Computed values

formula & space group & case & method & remark & result \\
\hline
amorphous Al$_2$O$_3$ film on a β-Ga$_2$O$_3$(-201) substrate & - & O atom (bonded to 3 Al at 1.76 to 1.84 Å; 2.4 Å from the defect's centre; 1.0 Å into the amorphous Al2O3 from the interface) at an O vacancy (charge 0; 1.9 Å into the amorphous Al2O3 from the interface) in a stack & HSE06 ΔSCF & atoms' shifts narrowly missed their lab check; one small model of the interface; the glass has partly ordered; includes this model's interface dipole & O 1s core-level binding-energy shift vs. the mean line in undefected β-Ga$_2$O$_3$ -0.46 eV \\
am-InGaZnO$_4$ with a surface OH concentration of 6.9 per nm² & - & surface O atom (bonded to Ga and In, and to Ga of the adsorbate; 0.4 Å below the adsorbate-free surface's top heavy atom) beside the adsorbed product of the step O-GaEt2* + H2O → O-GaEt(OH)* + C2H6 (earlier: GaEt3 binds at O-H and loses Et as C2H6), surface concentration Γ = 0.86 nm⁻² & r2SCAN ΔSCF on r2SCAN+rVV10 geometries & its lab check passed, but had no case like this; one small patch, and a learned potential made the glass; the surface is metastable, as it has a lower form; the product may have lower forms & O 1s binding energy shift relative to the substrate peak 0.37 eV; initial-state contribution to the O 1s core-level shift relative to the substrate peak -0.09 eV; final-state (screening) contribution to the O 1s binding energy shift from the substrate line 0.46 eV \\
amorphous SiO$_2$ film on amorphous InGaZnO$_4$ & - & O atom (bonded to 1 Si at 1.64 Å and 2 In at 2.13 to 2.34 Å; 2.8 Å from the defect's centre; 0.1 Å into the amorphous SiO2 from the interface) at an O vacancy with added NH (charge 0; 1.6 Å into the amorphous InGaZnO4 from the interface) in a stack & r2SCAN ΔSCF on HSE06 geometries & atoms' shifts narrowly missed their lab check; one small model of the interface; includes this model's interface dipole & O 1s core-level shift with respect to the mean binding energy in the interior of a-InGaZnO$_4$ without the defect 0.95 eV \\
HfZrO4 & Pc & C on O's site next to Ta on Hf's site, polar orthorhombic phase, Hf and Zr in alternate (001) planes, charge +3, on the O site with 2 Hf at 2.04 to 2.13 Å and 1 Zr at 2.17 Å, atom: O with 1 C at 1.51 Å, 1 Ta at 2.05 Å, 1 Zr at 2.35 Å and 1 Hf at 2.65 Å, 1.5 Å from the defect & HSE06 ΔSCF on r2SCAN geometries & such values missed their lab check & O 1s binding energy shift with respect to the corresponding site in the pristine bulk 2.28 eV; ΔE$_B$(O 1s) relative to the perfect-crystal O site average 2.03 eV \\
metal-insulator-metal stack (monoclinic HfO$_2$(010), W(110) electrodes, O excess of 5.6 atoms/nm²) & - & added O atom (bonded to 3 W at 2.07 to 2.19 Å and 2 Hf at 2.28 to 2.78 Å; 1.3 Å outside the electrode's outer plane) at interstitial O (1.3 Å outside the electrode's outer plane) in a stack & LAK ΔSCF on r2SCAN geometries & atoms' shifts narrowly missed their lab check; one small model of the interface; the shift's zero is unsure by a few tenths of an eV & O 1s core-level shift relative to the mean binding energy 3 to 5.5 Å from the metal in defect-free monoclinic HfO$_2$(010) -0.05 eV \\
amorphous oxide with a metal composition of In:Ga:Zn = 1:1:4 & - & O atom (neighbours Ga at 1.89 Å (which has 4 O), Zn at 1.97 Å (4 O), Zn at 2.06 Å (4 O), Zn at 2.08 Å (3 O); 2.61 Å from the defect) at an O vacancy holding one H (charge -1; as H on metal; the missing O was bonded to 2 Ga and 2 Zn; nearest metals Zn at 1.3 Å, Ga at 1.9 Å, Ga at 2.4 Å, Zn at 2.5 Å and Zn at 2.9 Å) & r2SCAN ΔSCF & not checked against measurements; a learned potential made the glass; metals trap two of the electrons, and in HSE06 such forms are almost never as stable as charge +1; without the cell's charged background, about 0.2 eV higher per unit of positive charge & O 1s chemical shift in binding energy, referenced to the average of all O sites in the defect-free film 0.67 eV \\
SiO2 on the polar faces of GaN & - & added O atom (bonded to 3 Ga at 1.88 to 1.89 Å; 1.1 Å into the GaN from the interface at the N face (000-1) of GaN) at an N dangling bond (backed by three Ga) with O in place of the N (charge 0; 1.1 Å into the GaN from the interface at the N face (000-1) of GaN) in a stack & PBEsol ΔSCF on HSE06 geometries & atoms' shifts narrowly missed their lab check; one small model of the interface; includes this model's interface dipole & O 1s core-level shift with respect to the mean binding energy in the interior of a-SiO$_2$ without the defect -0.54 eV; initial-state contribution to the O 1s core-level shift relative to the mean line position inside defect-free amorphous SiO$_2$ 1.09 eV; screening contribution to the O 1s binding-energy shift with respect to the average inside the a-SiO$_2$ without the defect -1.63 eV \\
am-In$_2$O$_3$ & - & O atom (neighbours In at 2.15 Å (which has 6 O), In at 2.16 Å (5 O), In at 2.19 Å (5 O), In at 2.33 Å (4 O); 2.47 Å from the defect) at an O vacancy holding two H (charge 0; as two H on metals; the missing O was bonded to 4 In; nearest metals In at 2.0 Å, In at 2.2 Å, In at 2.3 Å, In at 2.4 Å and In at 3.3 Å) & HSE06 ΔSCF on r2SCAN geometries & not checked against measurements; a learned potential made the glass & O 1s chemical shift in binding energy, referenced to the average of all O sites in the defect-free film -0.01 eV \\